MgO (space group Fm-3m), Ge on Mg's site, charge 0, atom: Mg with 6 O at 2.01 to 2.11 Å, 4.3 Å from the defect
functional: r²SCAN
net Bader charge on Mg in the ground state: 1.67 e
Mg Bader charge variation ΔQ with respect to the perfect lattice: 0.00 e

a-TiO2 with a surface OH coverage of 4.1 per nm², reaction C4H9S* + H* → BuSH at a full inhibitor layer of butanethiol (bound by BuSH + OH* → C4H9S* + H2O; 2.7 per nm²), 1.46 nm² cell
functional: transition-state theory on ωB97M-V//r2SCAN+rVV10
remark: r2SCAN+rVV10 missed its lab check on layers' densities and losses; a higher saddle may lie on the way; one patch of a glass that a learned potential made; the reference surface relaxed to a lower form
Arrhenius activation energy for the forward reaction (250 °C): 0.96 eV
log10(kf/s⁻¹) at 250 °C: 3.5
base-10 logarithm of the reverse rate coefficient in s⁻¹ at 250 °C: 0.0